Calculated properties

MoCl5 adsorbed on a full inhibitor layer of butylphosphonic acid (bound by BuPO3H2 + OH* → PC4H10O3* + H2O; 3.4 per nm²) on a-SiO2 (4.1 OH/nm²) (in-plane cell area 1.45 nm², pressure of the gas 10 Pa) was studied in transition-state theory on HSE06-D3(BJ)//r2SCAN+rVV10 (remark: not checked against measurements; one patch of a glass that a learned potential made; the slab has a lower form; with estimated vibrations), where its log10 of the equilibrium fractional coverage by the intact molecule, ignoring reactions (400 °C) equals -7.6.